Calculated properties

Task: estimate the AM05 result for ReSnSe2Te2 in Pm, no. 6.
Answer: DOS near E_F (about ±0.2 eV) 0.470 states/eV per atom